First-principles data

EuMnO2 (space group R-3m) by PBE (remark: not the ground state) → average band velocity magnitude at EF 1.343 10⁵ m/s, largest local spin magnetic moment μ_spin 6.465 Bohr magnetons
tetragonal ordered RuGe0.5Si0.5 (space group No. 123) by WC (remark: doubtful) → average band velocity magnitude at EF 7.826 10⁵ m/s
trigonal In2NAs (space group No. 156) by PBE (remark: doubtful) → average band velocity magnitude at EF 3.728 10⁵ m/s
L10 NiCu (space group No. 123) by PBE → average band velocity magnitude at EF 2.986 10⁵ m/s
trigonal Nb2CN (space group No. 156) by PBE (remark: doubtful) → average band velocity magnitude at EF 3.399 10⁵ m/s
L12 PtNi3 by r2SCAN (remark: doubtful) → average band velocity magnitude at EF 2.619 10⁵ m/s
trigonal NbMo2 (space group No. 164) by r2SCAN (remark: doubtful) → average band velocity magnitude at EF 7.646 10⁵ m/s
hexagonal LiPt (space group No. 187) by PBE → average band velocity magnitude at EF 8.672 10⁵ m/s
NiAg (space group R-3m) by PBEsol → average band velocity magnitude at EF 3.063 10⁵ m/s
orthorhombic ordered Ta0.5Nb0.5As0.5P0.5 (space group No. 44) by PBE (remark: doubtful) → average band velocity magnitude at EF 3.218 10⁵ m/s
Ni2CuZn (space group Fm-3m) by PBEsol → average band velocity magnitude at EF 5.423 10⁵ m/s
cubic TiCo2Hg (space group No. 225) by LDA → average band velocity magnitude at EF 2.792 10⁵ m/s
L12 Cu3Au (space group Pm-3m) by PBE (remark: doubtful) → average band velocity magnitude at EF 8.534 10⁵ m/s
CoSe (space group P4/nmm) by LDA → average band velocity magnitude at EF 2.278 10⁵ m/s
Cu3Pt (space group Pm-3m) by PBE (remark: doubtful) → average band velocity magnitude at EF 5.985 10⁵ m/s
hexagonal ordered Hf0.5Zr0.5N (space group No. 187) by PBE (remark: doubtful) → average band velocity magnitude at EF 5.674 10⁵ m/s